Simulation summary

Crystal, Space group, System, Functional, Remark, Result
tantalum (Ta), Im-3m, "substrate-free layer, 1.15 nm thick, parallel to the (111) plane, 12 atomic layers, 300 K, current along [1-21]", PBEsol + non-self-consistent spin-orbit coupling on rescaled r2SCAN geometries, not checked against measurements; functionals differ widely on its moments, "width-normalised Sharvin conductance G_Sh/W 7.95 G₀/nm; specific ballistic conductance G_b/A 0.542 ×10¹⁵ S/m²; ballistic conductance per unit area relative to bulk 0.297; relative conductivity σ/σ_bulk (constant-τ approximation, same τ for both) 0.0946"
gold (Au), Fm-3m, "substrate-free layer, 3.1 nm thick, parallel to the (100) plane, 15 atomic layers, 300 K, current along [001]", PBEsol + non-self-consistent spin-orbit coupling on rescaled r2SCAN geometries, not checked against measurements, "width-normalised Sharvin conductance G_Sh/W 32.8 G₀/nm; specific ballistic conductance G_b/A 0.831 ×10¹⁵ S/m²; ballistic conductance per unit area relative to bulk 0.941; relative conductivity σ/σ_bulk (constant-τ approximation, same τ for both) 0.910"
nickel monoaluminide (NiAl), Pm-3m, "substrate-free layer, 3 nm thick, parallel to the (100) plane, 21 atomic layers, both faces Al-terminated, 300 K, current along [010]", DFT-r2SCAN, not checked against measurements, "width-normalised Sharvin conductance G_Sh/W 37.9 G₀/nm; specific ballistic conductance G_b/A 0.977 ×10¹⁵ S/m²; ballistic conductance per unit area relative to bulk 0.989; relative conductivity σ/σ_bulk (constant-τ approximation, same τ for both) 0.969"
iridium monosilicide (IrSi), Pnma, "substrate-free layer, 0.42 nm thick, parallel to the (101) plane, 6 atomic layers, both faces Ir-terminated and cut 0.21 Å above the next Si layer, 300 K, current along [10-1]", DFT-r2SCAN, not checked against measurements; partly reconstructed from the ideal cut, conductance per unit width in the ballistic limit (Fermi energy shifted by -0.2 eV) 2.08 G₀/nm; conductance per unit width in the ballistic limit (Fermi energy shifted by -0.1 eV) 2.22 G₀/nm; conductance per unit width in the ballistic limit (Fermi energy shifted by +0.1 eV) 1.72 G₀/nm; conductance per unit width in the ballistic limit (Fermi energy shifted by +0.2 eV) 1.79 G₀/nm
Pt, Fm-3m, "free-standing 0.69 nm thick (110) film, 5 atomic layers, 300 K, current along [1-10]", PBEsol + non-self-consistent spin-orbit coupling, not checked against measurements, "width-normalised Sharvin conductance G_Sh/W 13.0 G₀/nm; specific ballistic conductance G_b/A 1.45 ×10¹⁵ S/m²; ballistic conductance per unit area relative to bulk 0.825; relative conductivity σ/σ_bulk (constant-τ approximation, same τ for both) 0.616"
molybdenum phosphide (MoP), P-6m2, "substrate-free layer, 0.8 nm thick, parallel to the (0001) plane, 5 atomic layers, both faces P-terminated, 300 K, current along [1-100]", PBEsol on rescaled r2SCAN geometries, not checked against measurements, conductance per unit width in the ballistic limit (Fermi energy shifted by -0.2 eV) 11.0 G₀/nm; conductance per unit width in the ballistic limit (Fermi energy shifted by -0.1 eV) 10.8 G₀/nm; conductance per unit width in the ballistic limit (Fermi energy shifted by +0.1 eV) 5.67 G₀/nm; conductance per unit width in the ballistic limit (Fermi energy shifted by +0.2 eV) 3.78 G₀/nm
molybdenum disilicide (MoSi2), I4/mmm, "substrate-free layer, 0.68 nm thick, parallel to the (110) plane, 3 atomic layers, with 5.6 O atoms/nm² adsorbed in an ordered layer on the top face, 300 K, current along [1-10]", PBEsol on rescaled r2SCAN geometries, not checked against measurements, conductance per unit width in the ballistic limit (Fermi energy shifted by -0.2 eV) 3.71 G₀/nm; conductance per unit width in the ballistic limit (Fermi energy shifted by -0.1 eV) 3.29 G₀/nm; conductance per unit width in the ballistic limit (Fermi energy shifted by +0.1 eV) 4.02 G₀/nm; conductance per unit width in the ballistic limit (Fermi energy shifted by +0.2 eV) 4.16 G₀/nm
tantalum arsenide (TaAs), I41md, "substrate-free layer, 1.17 nm thick, parallel to the (001) plane, 8 atomic layers, unlike faces with the top one Ta-terminated, 300 K, current along the less conductive in-plane <100> axis", PBEsol on rescaled r2SCAN geometries, not checked against measurements; a lower magnetic state may have been missed, conductance per unit width in the ballistic limit (Fermi energy shifted by -0.2 eV) 6.85 G₀/nm; conductance per unit width in the ballistic limit (Fermi energy shifted by -0.1 eV) 6.19 G₀/nm; conductance per unit width in the ballistic limit (Fermi energy shifted by +0.1 eV) 4.97 G₀/nm; conductance per unit width in the ballistic limit (Fermi energy shifted by +0.2 eV) 4.41 G₀/nm